Simulation summary

bare GaAs(110), etch step *Ga + *AsH2 + HCl(g) → *Ga-Cl + AsH3(g) (HCl turning AsH2 into AsH3; once the site has reacted with 2 HCl), 1.35 nm² cell; r²SCAN+rVV10 (remark: its k-points omit Γ, so the gap may be too wide); E_HOMO − E_vac of the slab before reaction: -5.97 eV; energy of the lowest unoccupied state of the initial slab, referenced to vacuum: -4.27 eV; highest occupied eigenvalue of the reacted slab, referenced to the vacuum level, with no gas-phase products present: -6.31 eV
AlN(10-10) with every surface Al capped by one NH2 and every surface N by one H, reaction N-AlEt2* + NH2 → N-AlEt(CH2CH2)* + NH3 (hydrogen abstraction by a radical; following N-H* + AlEt3 → N-AlEt2* + C2H6; the grafted Al is bonded to one N and one NH2 of the surface), cell area 0.93 nm²; r²SCAN+rVV10; E_HOMO − E_vac of the slab before the reaction step: -5.56 eV; E_LUMO of the slab vs. vacuum (before the step): -1.38 eV; change in the supercell dipole moment along the outward surface normal from the pre-reaction surface to the TS: 0.14 e Å
amorphous Si3N4 substrate covered with NH2 at 4.3 per nm² and NH at 4.3 per nm², etch step (*N)2(*NH)SiF + HF(g) + HF(g) → (*N)2SiF2 + *NH2 + HF(g) (HF breaking the Si-N back bond (to *NH), with a second HF as the proton's relay), fourfold-coordinated Si, initially 1.61 Å from F and 1.70/1.78/1.82 Å from its N neighbors, 1.70 Å bond dissociates, 1.16 nm² simulation cell; r²SCAN+rVV10 (remark: its edge-sharing tetrahedra may be unusually reactive; one patch of a glass that a learned potential made; one site of one small amorphous model; the path runs on past a lower adduct; the surface is metastable, as it has a lower form); highest occupied eigenvalue of the reacted slab, referenced to the vacuum level, with no gas-phase products present: -4.87 eV; vacuum-referenced energy of the slab's lowest unoccupied state after reaction and desorption of any volatile product: -1.18 eV; outward surface dipole change per cell from before to after the step, with any gas-phase product removed: -0.16 e Å
α-cristobalite SiO2(101) slab with 4.9 single Si–OH groups per square nanometer of surface, reaction O-AlBr2* + H2O → O-AlBr(OH)* + HBr (co-reactant's ligand exchange; following O-H* + AlBr3 → O-AlBr2* + HBr; the grafted Al is bonded to one O and one OH of the surface), cell area 1.63 nm²; r²SCAN+rVV10; E_HOMO − E_vac of the slab before the reaction step: -7.83 eV; E_LUMO of the slab vs. vacuum (before the step): -1.95 eV; E_HOMO (slab, vs. vacuum, after reaction, any gas product removed): -7.46 eV; vacuum-referenced LUMO level of the slab after the step and desorption of any gaseous product: -1.97 eV